Simulation summary

trigonal TiSnS4 [P3m1] | GW (G0W0 from PBE) | calculated Eg (direct) 1.624 eV
tetragonal Ga2InP3 [I-4m2], -3.6% axial strain in the [100] direction | rVV10 | reciprocal of the direction-averaged inverse hole effective mass 0.178 m0